1. gaseous CuF(OH), name: fluoro(hydroxo)copper: binary-encounter-Bethe (BEB) theory on Hartree-Fock orbitals with an ωB97M-V threshold (remark: not checked against measurements) total cross section for ionization by electron impact at 12 eV 0.0273 Å²